Simulation summary

Task: estimate the PBEsol+SOC result for ZrTaGe2 [Pmmm, #47].
Answer: density of electronic states g(E) within roughly 0.2 eV on either side of the Fermi level 0.518 states/eV per atom

Task: estimate the DFT (PBE) result for Hf2ZrTi2N5 [Cm].
Answer: density of electronic states g(E) within roughly 0.2 eV on either side of the Fermi level 0.401 states/eV per atom

Q: What does DFT (PBE) give for silicon carbide (SiC) [P63/mmc, #194]?
A: The density of electronic states g(E) within roughly 0.2 eV on either side of the Fermi level is 0.113 states/eV per atom and the energy relative to the R3m phase is 820.0 meV/atom.

Q: What does DFT (PBE) give for PtSeTe [P3m1] (at 1 GPa)?
A: The density of electronic states g(E) within roughly 0.2 eV on either side of the Fermi level is 0.334 states/eV per atom and the mean Fermi velocity ⟨vF⟩ is 5.266 10⁵ m/s.

Task: estimate the DFT (PBE) result for a nanosheet of IrMoS4.
Answer: density of electronic states g(E) within roughly 0.2 eV on either side of the Fermi level 0.321 states/eV per atom, spin polarization around the Fermi energy 51.79 % and largest single-site spin moment (m_max) 0.613 μB

Task: estimate the r2SCAN+D3(BJ) result for LiLu2ZnIn2 [P-6m2, #187].
Answer: density of electronic states g(E) within roughly 0.2 eV on either side of the Fermi level 0.702 states/eV per atom

Task: estimate the r2SCAN meta-GGA result for modderite (cobalt arsenide).
Answer: density of electronic states g(E) within roughly 0.2 eV on either side of the Fermi level 0.606 states/eV per atom, isotropic shear modulus μ (Hill approximation) 90.88 GPa, E_Hill 231.5 GPa, Poisson's ratio (Voigt–Reuss–Hill average) 0.274, longitudinal sound velocity vl (polycrystalline) 5.862 km s⁻¹ and speed of sound (shear waves, polycrystal) 3.272 km s⁻¹

Q: What does r2SCAN meta-GGA give for InGa2SbBi2 [P3m1] (+0.75% biaxial strain in the (0001) plane)?
A: The density of electronic states g(E) within roughly 0.2 eV on either side of the Fermi level is 0.053 states/eV per atom, the energy relative to the unstrained structure is 0.930 meV/atom and the mean biaxial stress (tension positive) is 0.667 GPa.

Task: estimate the DFT (PBEsol) result for Sr2Ga3Al5 [P2, #3] (-2.4% [001] uniaxial strain).
Answer: density of electronic states g(E) within roughly 0.2 eV on either side of the Fermi level 0.226 states/eV per atom, energy relative to the unstrained structure 3.789 meV/atom and axial stress under uniaxial loading (tensile positive) -2.397 GPa

Task: estimate the r2SCAN meta-GGA result for Ta3Mo [P4/mmm, #123].
Answer: density of electronic states g(E) within roughly 0.2 eV on either side of the Fermi level 1.038 states/eV per atom

Q: What does MS2 give for WMoGeSi3 [Cm, #8] (+4.5% [100] uniaxial strain)?
A: The density of electronic states g(E) within roughly 0.2 eV on either side of the Fermi level is 0.164 states/eV per atom.

Q: What does DFT (PBE) give for CuBiF4 [Cmmm, #65] (pressurized to 8 GPa) (remark: doubtful)?
A: The density of electronic states g(E) within roughly 0.2 eV on either side of the Fermi level is 0.296 states/eV per atom.

Q: What does r2SCAN meta-GGA give for GePb3C3Sn [P3m1, #156]?
A: The density of electronic states g(E) within roughly 0.2 eV on either side of the Fermi level is 0.192 states/eV per atom.

Q: What does DFT (PBE) give for LuGaGe [P-6m2, #187]?
A: The density of electronic states g(E) within roughly 0.2 eV on either side of the Fermi level is 0.296 states/eV per atom and the mean Fermi velocity ⟨vF⟩ is 6.341 10⁵ m/s.

Q: What does SCAN give for TiMoCN [P3m1] (-1% uniaxial strain along [0001])?
A: The density of electronic states g(E) within roughly 0.2 eV on either side of the Fermi level is 0.841 states/eV per atom and the mean Fermi velocity ⟨vF⟩ is 2.712 10⁵ m/s.

Q: What does SCAN give for WSnS4 [Cmmm, #65] (pressurized to 3 GPa)?
A: The density of electronic states g(E) within roughly 0.2 eV on either side of the Fermi level is 0.338 states/eV per atom.

Task: estimate the r2SCAN meta-GGA result for LiMgPdSn-type CrFeCoGa.
Answer: density of electronic states g(E) within roughly 0.2 eV on either side of the Fermi level 0.621 states/eV per atom, mean Fermi velocity ⟨vF⟩ 2.784 10⁵ m/s, spin polarization around the Fermi energy -45.50 % and largest single-site spin moment (m_max) 2.726 μB

Q: What does LAK give for fcc hafnium?
A: The density of electronic states g(E) within roughly 0.2 eV on either side of the Fermi level is 1.202 states/eV per atom and the mean Fermi velocity ⟨vF⟩ is 4.535 10⁵ m/s.

Q: What does DFT (PBEsol) give for CoAl [Pm-3m] (on the lattice of RhAl)?
A: The density of electronic states g(E) within roughly 0.2 eV on either side of the Fermi level is 0.582 states/eV per atom, the mean Fermi velocity ⟨vF⟩ is 2.694 10⁵ m/s and the largest single-site spin moment (m_max) is 0.000 μB.

Q: What does DFT (PBEsol) give for tetragonal tungsten disilicide?
A: The density of electronic states g(E) within roughly 0.2 eV on either side of the Fermi level is 0.086 states/eV per atom, the isotropic shear modulus μ (Hill approximation) is 199.0 GPa, the E_Hill is 464.7 GPa, the energy relative to the P6222 phase is -66.06 meV/atom, the Poisson's ratio (Voigt–Reuss–Hill average) is 0.168 and the longitudinal sound velocity vl (polycrystalline) is 7.093 km s⁻¹.
As measured, it has a shear modulus of 204 GPa, a Young's modulus of 468 GPa and a Poisson's ratio of 0.14.

Task: estimate the TPSS result for MgPtAgGa [F-43m] (at 4 GPa).
Answer: density of electronic states g(E) within roughly 0.2 eV on either side of the Fermi level 0.307 states/eV per atom and mean Fermi velocity ⟨vF⟩ 10.58 10⁵ m/s

Task: estimate the DFT (PBEsol) result for La2Sc2SnSi [I4mm].
Answer: density of electronic states g(E) within roughly 0.2 eV on either side of the Fermi level 1.364 states/eV per atom

Q: What does WC give for a nanosheet of tantalum diselenide (TaSe2) (uniaxial strain of +1.5% parallel to the shortest primitive vector)?
A: The density of electronic states g(E) within roughly 0.2 eV on either side of the Fermi level is 0.788 states/eV per atom.

Q: What does DFT (PBEsol) give for GeSb2SeTe3 [R3m, #160] (-1.2% [0001] uniaxial strain) (remark: doubtful)?
A: The density of electronic states g(E) within roughly 0.2 eV on either side of the Fermi level is 0.287 states/eV per atom.